corundum-type Rh2O3, neutral O vacancy, 40-atom host supercell by DFT (PBE) => calculated electronic gap between occupied and empty levels 0.198 eV